Computed values

* In$_{2}$V$_{2}$O$_{7}$ in No. 12, gap: HSE06, wavelength: 219, period: 113, width: 34, height: 170: r2SCAN with the gap of HSE06, with independent particles 219 nm refractive index (RI) of the film 2.58, film extinction coefficient at 219 nm 0.64